DFT results

lutetium nickelate in P2_1/c, #14 was studied in r2SCAN+U, where its formation enthalpy equals -2.48 eV/atom.

Within PBEsol, LaTh3C2As2 in R-3m, #166 is found to have a volume per atom of 22.7 Å^3/atom.